First-principles data

| Compound | Space group | Functional | Onset of direct absorption at 1 per μm [eV] | Computed onset above band gap [eV] | Onset of direct absorption at 10 per μm [eV] | Direct absorption at 589 nm [per μm] | Efficiency of an ideal solar cell 0.5 μm thick by direct absorption [%] |
|---|---|---|---|---|---|---|---|
| FrLiSO₃·2H₂O | Cm, #8 | r²SCAN shifted to the HSE06 gap | 6.06 | 0.52 | 6.22 | 0.00 | 0.0 |
| Ca<sub>2</sub>MnO<sub>3</sub>Cl | P4/nmm, No. 129 | r²SCAN+U+rVV10 shifted to the HSE06 gap | 3.76 | 0.87 | 4.50 | 0.00 | 0.6 |
| SrCa<sub>2</sub>WO<sub>6</sub> | R-3, No. 148 | r²SCAN shifted to the HSE06 gap | 4.97 | 0.22 | 5.05 | 0.00 | 0.0 |
| Li<sub>3</sub>At<sub>2</sub>Cl | Imm2, No. 44 | r²SCAN shifted to the HSE06 gap + SOC | 3.50 | 0.10 | 4.63 | 0.00 | 1.3 |
| Li<sub>2</sub>O<sub>2</sub> | P4<sub>2</sub>/mnm, No. 136 | r²SCAN shifted to the HSE06 gap | 5.82 | 0.41 | 6.10 | 0.00 | 0.0 |
| Tl4VF7 | C2/m | r²SCAN+U shifted to the HSE06 gap | 4.61 | 1.09 | 5.85 | 0.00 | 0.1 |
| K<sub>4</sub>I<sub>2</sub>O<sub>9</sub> | P6<sub>3</sub>/mmc, No. 194 | r²SCAN shifted to the HSE06 gap | 5.14 | 1.12 | 5.26 | 0.00 | 0.0 |
| CrVO4-type TiPO<sub>4</sub> | - | r²SCAN+U shifted to the HSE06 gap | 3.52 | 0.34 | 5.15 | 0.00 | 0.8 |
| BiHgO<sub>2</sub>Br | P2<sub>1</sub>/m, No. 11 | r²SCAN+rVV10 shifted to the HSE06 gap | 3.11 | 0.47 | 3.25 | 0.00 | 2.8 |
| Cs<sub>2</sub>Rb<sub>2</sub>P<sub>2</sub>O<sub>7</sub> | C2/m, No. 12 | r²SCAN shifted to the HSE06 gap | 7.15 | 0.97 | 7.69 | 0.00 | 0.0 |
| AgZnF<sub>3</sub> | R-3, No. 148 | r²SCAN shifted to the HSE06 gap | 4.12 | 0.75 | 6.39 | 0.00 | 0.2 |
| C<sub>16</sub>H<sub>19</sub>NO<sub>4</sub> | P2<sub>1</sub>, No. 4 | r²SCAN+rVV10 shifted to the HSE06 gap | 3.89 | 0.00 | 3.98 | 0.00 | 0.1 |